Simulation summary

PBEsol gives interfacial Zr in the Rh(111)/Ti-TiN(111) coincidence interface (Ti-terminated TiN) (one solute per 1.00 nm² of interface, lattice-matched at 16:13 surface cells with a 13.9° twist, mismatch strain of -0.4% and -0.4% taken up by TiN) (remark: the same calculation in r2SCAN missed its lab check; an idealized interface, with no sites tried inside the TiN; the conductor would break within itself first) a free-surface minus interface segregation energy per solute atom (Rice-Wang, negative = embrittling), with the solute on the Rh fracture surface of -0.39 eV.
binary-encounter-Bethe (BEB) theory on G0W0 levels//ωB97X-D3(BJ) predicts that gaseous Rh(C5Me5)(CO) (name: carbonyl(pentamethylcyclopentadienyl)rhodium) (remark: not checked against measurements; a ground state's spin is unsure) has a peak value of the total electron ionisation cross-section Q_ion of 37.9 Å² and an electron impact energy at maximum σ_ion of 73 eV.
r2SCAN predicts that an In atom (bonded to 5 O at 2.06 to 2.29 Å) in a-InGaZnO (In:Ga:Zn = 1:3:2) (pristine structure from quench run 6) (remark: such values missed their lab check, which had only other elements; a learned potential made the glass; the sign means little, as η is near 1) has a quadrupole coupling constant C_Q of ¹¹⁵In of 194 MHz and an asymmetry parameter of the nuclear quadrupole interaction of 0.96.
HISS predicts that an O vacancy with 2 N in place of 2 O beside it near the interface of amorphous SiO2 on amorphous InGaZnO4 (model 2) (0.5 Å into the amorphous InGaZnO4 from interface 2) (remark: one site in one model; a metastable level in HSE06; involves a charge at which two N have bonded as N2 or its anion; a nearby site is lower; a lower state of another sort isn't counted; the defect moves or rebonds away from this site; includes a wider rearrangement of the stack; an unsure charge correction; the same calculation in HSE06 missed its lab check) has a (+4/+3) charge transition level above the a-InGaZnO4 VBM of 1.85 eV.
HSE06 predicts that a missing O atom adjacent to a Ca atom occupying a Ga lattice site in β-gallium(III) oxide (O site: 3-fold Ga coordination, mean distance 1.91 Å, Ga site: 6-fold O coordination, mean distance 2.00 Å, net moment 0 μB (q = +1) and 1 μB (q = 0)) (remark: one charge is never the lowest (negative U)) has a donor level (+/0) above Ev of 3.49 eV and a donor level (+/0) below Ec of 0.71 eV.
r2SCAN gives an interstitial Ru atom in zinc-blende ZnS [F-43m, #216] (minimum-energy geometry along the jump path) (remark: not checked against measurements) a relaxation volume ΔV_rel of the 0 charge state of 13.0 Å³.
r2SCAN predicts that a S atom occupying an O lattice site adjacent to an In atom occupying a Hf lattice site in monoclinic hafnia (charge state -1, at the O site coordinated by 3 Hf at 2.04–2.14 Å) has a Bader partial charge q on one hafnium atom lying 3.9 Å from the defect center of 2.64 e, a Bader partial charge q on one oxygen atom lying 4.5 Å from the defect center of -1.36 e and a Bader partial charge q on one oxygen atom lying 4.8 Å from the defect center of -1.29 e.
HSE06 (relaxed in HSE06) + transition-state theory with r2SCAN prefactors gives interstitial H in a non-crystalline In-Ga-Zn mixed oxide (In:Ga:Zn = 2:1:2 by moles of metal) (161-atom model no. 7) (remark: a learned potential made the glass; the activation energy is too high, to judge by measurements) a base-10 logarithm of the defect diffusivity in cm²/s at 100 °C in the +1 charge state of -17.8, a base-10 logarithm of the defect diffusivity in cm²/s at 200 °C in the +1 charge state of -14.3, a base-10 logarithm of the defect diffusivity in cm²/s at 300 °C in the +1 charge state of -12.0 and a base-10 logarithm of the defect diffusivity in cm²/s at 400 °C in the +1 charge state of -10.3.